Simulation summary

monoclinic O4 Si1 Sn1 [C2, monoclinic] / PW91 / hole effective mass (harmonic mean over directions): 1.986 mₑ